- InGaAl2P4 (P-4m2): r2SCAN bulk modulus 85 GPa
- rubidium gold chloride (Rb4AuCl3) (Pm-3m): PBEsol bulk modulus 15 GPa
- tin lead oxide (Sn2PbO6) (Cm): PBEsol bulk modulus 110 GPa
- Ca3Li2Al (P4/mmm): PET-MAD-S 1.6 (machine-learned potential) bulk modulus 22 GPa
- tantalum hafnium tin selenide (Ta2HfSnSe8) (C2/m): rVV10 bulk modulus 35 GPa
- La2Ni4AsPN2 (Amm2): SevenNet-l3i5 (machine-learned potential) bulk modulus 148 GPa
- Li3YSc2S3Te3 (P31m): PET-MAD-S 1.6 (machine-learned potential) bulk modulus 43 GPa
- ordered Sn0.5Ge0.5Pb2 (P3m1): PBEsol bulk modulus 35 GPa
- RbSbTe2 (R-3m): PBEsol bulk modulus 28 GPa
- NaLiMg2B2N4 (C222): BLYP bulk modulus 72 GPa
- Be3ZnS3Te (R3m): PBEsol bulk modulus 80 GPa
- intermetallic Li2SrPbBi2 (P-3m1): PBEsol bulk modulus 35 GPa
- AuAg4 (Immm): PBEsol bulk modulus 130 GPa
- zirconium carbide (Zr3C) (R-3c): MACE-MPA-0 (machine-learned potential) bulk modulus 122 GPa
- ordered YCo2Al0.5Ga1.5 (Amm2): MACE-MPA-0 (machine-learned potential) bulk modulus 99 GPa
- Sr2ZnO2Cl2 (I4/mmm): SevenNet-l3i5 (machine-learned potential) bulk modulus 54 GPa